Computed values

Task: estimate the PBEsol result for Ga2AgRh2 (space group #127) (remark: without LO-TO splitting).
Answer: highest-frequency Γ mode without LO–TO splitting 278 cm-1

Q: What does PBEsol give for TiWO4 (space group #18) (remark: without LO-TO splitting)?
A: The highest-frequency Γ mode without LO–TO splitting is 691 cm-1.

Task: estimate the SevenNet-0 (machine-learned potential) result for AgZnPO4 (space group I-4) (remark: without LO-TO splitting).
Answer: highest-frequency Γ mode without LO–TO splitting 953 cm-1

Task: estimate the PBEsol result for ZrYAs (space group #139) (remark: without LO-TO splitting).
Answer: highest-frequency Γ mode without LO–TO splitting 239 cm-1

Q: What does MACE-MPA-0+D3(BJ) (machine-learned potential) give for TaScO4 (space group #10) (remark: without LO-TO splitting)?
A: The highest-frequency Γ mode without LO–TO splitting is 699 cm-1.

Q: What does SevenNet-l3i5 (machine-learned potential) give for Al2PdFe (space group #123) (remark: without LO-TO splitting)?
A: The highest-frequency Γ mode without LO–TO splitting is 390 cm-1.

Q: What does PET-MAD-S 1.6 (machine-learned potential) give for WBa3O6 (space group #12) (remark: without LO-TO splitting)?
A: The highest-frequency Γ mode without LO–TO splitting is 798 cm-1.

Q: What does PET-OMAD-S (machine-learned potential) give for Pt6Zn8Al (space group R-3) (remark: without LO-TO splitting)?
A: The highest-frequency Γ mode without LO–TO splitting is 344 cm-1.

Q: What does PET-OMat-S (machine-learned potential) give for NiPt6Mn2 (space group #69) (remark: not the ground state; without LO-TO splitting)?
A: The highest-frequency Γ mode without LO–TO splitting is 245 cm-1.

Q: What does PBEsol give for ordered PbS0.25Se0.5Te0.25 (space group #123) (remark: without LO-TO splitting)?
A: The highest-frequency Γ mode without LO–TO splitting is 182 cm-1.

Task: estimate the PET-MAD-S 1.6 (machine-learned potential) result for ZnCa3 (space group #62) (remark: without LO-TO splitting).
Answer: highest-frequency Γ mode without LO–TO splitting 176 cm-1

Q: What does PBEsol give for ordered Nb2W0.5Mo2.5 (space group #123) (remark: without LO-TO splitting)?
A: The highest-frequency Γ mode without LO–TO splitting is 265 cm-1.

Q: What does PBEsol give for K4AgCl5 (space group I4) (remark: without LO-TO splitting)?
A: The highest-frequency Γ mode without LO–TO splitting is 186 cm-1.

Task: estimate the SevenNet-0 (machine-learned potential) result for CuLi5O4 (space group #12) (remark: without LO-TO splitting).
Answer: highest-frequency Γ mode without LO–TO splitting 568 cm-1

Q: What does rigid-ion Morse (force field) give for Ca4ZnO5 (space group I4) (remark: without LO-TO splitting)?
A: The highest-frequency Γ mode without LO–TO splitting is 563 cm-1.

Q: What does MACE-MPA-0 (machine-learned potential) give for Sn6AsTe3S2 (space group C2/m) (remark: without LO-TO splitting)?
A: The highest-frequency Γ mode without LO–TO splitting is 138 cm-1.

Q: What does PET-MAD-S 1.6 (machine-learned potential) give for Pt5Ge (space group C2/m) (remark: without LO-TO splitting)?
A: The highest-frequency Γ mode without LO–TO splitting is 224 cm-1.

Task: estimate the MACE-MPA-0 (machine-learned potential) result for Zr4TiZn (space group Cmmm) (remark: without LO-TO splitting).
Answer: highest-frequency Γ mode without LO–TO splitting 151 cm-1

Q: What does PBEsol give for AlGa2La4 (space group #166) (remark: without LO-TO splitting)?
A: The highest-frequency Γ mode without LO–TO splitting is 206 cm-1.

Q: What does PBEsol give for Al3RhNb2 (space group #194) (remark: without LO-TO splitting)?
A: The highest-frequency Γ mode without LO–TO splitting is 514 cm-1.

Task: estimate the EAM (force field) result for Pd2CoFe (space group #139) (remark: without LO-TO splitting).
Answer: highest-frequency Γ mode without LO–TO splitting 252 cm-1

Task: estimate the MACE-MPA-0 (machine-learned potential) result for InAg2ScO4 (space group #164) (remark: without LO-TO splitting).
Answer: highest-frequency Γ mode without LO–TO splitting 588 cm-1

Q: What does SevenNet-0 (machine-learned potential) give for AuYSi (space group #187) (remark: without LO-TO splitting)?
A: The highest-frequency Γ mode without LO–TO splitting is 308 cm-1.

Task: estimate the EAM (force field) result for Pt2Ag3 (space group R-3m) (remark: without LO-TO splitting).
Answer: highest-frequency Γ mode without LO–TO splitting 179 cm-1